Computed values

With DFT-PBEsol, we obtain for ordered Cd₀.₅Zn₀.₅SiO₃ (R3) an a-axis length of 4.832 Å and a lattice parameter c of 14.49 Å.
Calculations on a neutral Ti-on-Ba antisite (site 1 of 2) in BaTiO3 (C2221) (30-atom cell) with LDA+U yield a M_tot per cell of 2 Bohr magnetons and a maximum local spin moment of 0.940 Bohr magnetons.
With DFT-PBE, we obtain for a sheet of Cr2Br3Cl3 (remark: doubtful) a conduction band minimum below the vacuum level of 4.52 eV.
With PET-OMat-S (machine-learned potential), we obtain for PtPd₃Si₄ (Cmc2₁) a mean atomic volume of 15.1 Å³ per atom.
Calculations on Ga at the Si position (site 1 of 2) in ScSi₂NbO₈ (I-4m2) (1 in every 6 substituted) with DFT (r2SCAN) (remark: doubtful: the moment doesn't fit the electron count, so bands are partly filled on this k-mesh) yield a M_tot per cell of 0.777 Bohr magnetons and a maximum local spin moment of 0.058 Bohr magnetons.
With DFT-PBE, we obtain for the (10-10) surface plane of HfTi₂N₃ (P-3m1) (thickness t = 8.0 Å) a near-Fermi-level density of states (DOS, window half-width ≈ 0.2 eV) of 0.515 states/eV per atom.
With DFT-PBEsol, we obtain for N at the O position (site 4 of 4) in Pt₂PbO₄ (P-1) (12.5% N-doped) an a-axis length of 5.549 Å, a cell parameter along the b axis of 6.133 Å, a lattice parameter c of 6.660 Å, a mean dopant-site bond length (CN = 3) of 1.938 Å and a change in average atomic volume of -0.442 %.
With DFT-PBEsol, we obtain for a (110)-oriented slab of BaTe (thickness of about 10 Å, with substitution of the outermost Ba by Pb) a theoretical bandgap energy of 0.78 eV.
With MACE-MPA-0 (machine-learned potential), we obtain for a neutral interstitial H atom in AlP (I-4m2) (32-atom supercell at -2% equibiaxial strain parallel to (001), Al-rich growth conditions) an E_form of 1.59 eV.
Calculations on the (001) surface plane of HfTa₂C₃ (Immm) (thickness t = 14.4 Å) with r2SCAN+rVV10 (remark: doubtful: it includes the strain energy of another functional's geometry) yield a surface energy σ of 4.14 J/m².
With DFT-PBEsol, we obtain for Te₅Se₄ (P1) an a-axis length of 6.989 Å, a cell parameter along the b axis of 6.989 Å and a lattice parameter c of 7.032 Å.
With DFT-PBEsol, we obtain for the (110) surface plane of rutile SnO₂ (thickness t = 6.7 Å) an E_vac − E_VBM of 7.79 eV. When SnO2 (P42/mnm) is measured, the ionisation energy is 7.9 eV.